DFT results

Within r2SCAN+rVV10, a surface Ta atom (bonded to 5 N, and to O of the adsorbate; 0.5 Å below the adsorbate-free surface's top heavy atom; one of 2 alike) beside reacted acetylacetone (enol) (split into C5H7O (on Ta) and OH (on Ta)) on adsorbate-free cubic-phase TaN(100) with structural distortion (coverage 0.65 × 10¹⁴ cm⁻²) (remark: the thin slab distorts; the surface is metastable, as it has a lower form; other products may be lower) is found to have a smallest bonded Ta–N distance of 2.11 angstrom, a distance from Ta to its farthest bonded N neighbor of 2.33 angstrom and a r(Ta_surf–O_ads) of 2.01 angstrom.